Simulation summary

- Si₂O≡Si• centre near the interface of SiO2 on Si0.75Ge0.25(001) pseudomorphically strained to Si, 0.7 Å into the Si0.75Ge0.25 from interface 2, total charge +1, reaction: Si-F → bare Si + F in a nearby bond: r²SCAN (remark: one path at one site in one model; not checked against measurements) relative energy of the final state, referenced to the neutral passivated site and a Si0.75Ge0.25 VBM hole 1.97 eV